Computed values

With r²SCAN with HSE06 band edges, we obtain for the crystalline HfYN₂/HfO₂ interface, with 4.5 O/nm² at the interface (remark: a learned potential made the glass; doubtful) a p-type barrier height of 3.964 eV.
Calculations on the IrSi₃/HfO₂ interface with r²SCAN with HSE06 band edges (remark: a learned potential made the glass; doubtful) yield a p-type barrier height of 4.108 eV.
With r²SCAN with HSE06 band edges, we obtain for the crystalline HfZr/HfSiO₄ interface, with 4.5 O/nm² at the interface (remark: a learned potential made the glass; doubtful) a p-type barrier height of 4.997 eV.
With r²SCAN+rVV10 with HSE06 band edges, we obtain for a film of TiSi₂(010) [Fddd] on monoclinic Bi₂O₃(101̄) (remark: this method failed a lab check: a barrier's change between two metals on one substrate) a p-type barrier height of 2.09 eV.